{"compound": "Ta2Mo2O11", "space_group": "R-3m", "method": "G₀W₀@r²SCAN (with r²SCAN's spin-orbit coupling added)", "computed least direct gap by G0W0 with spin-orbit coupling [eV]": 4.45, "computed excess of the least direct gap over the band gap by G0W0 with spin-orbit coupling [eV]": 0.02}